## bare (110) face of tungsten, MoCl5 adsorbed on a full inhibitor layer of dichlorodimethylsilane (bound by SiMe2Cl2 → SiC2H6* + 2 Cl*; 2.0 per nm²), less one molecule per cell,, 1.48 nm² cell
r2SCAN+rVV10 results
remark: the inhibitors move aside, over an unknown barrier
minimum interatomic distance between Cl of the adsorbed molecule and W of the substrate surface: 2.44 Å
minimum interatomic distance between Mo of the adsorbed molecule and W of the substrate surface: 2.62 Å
precursor Mo height above the top non-hydrogen atom of the undisturbed layer: -1.4 Å
adsorbate net charge from Bader analysis: -1.72 e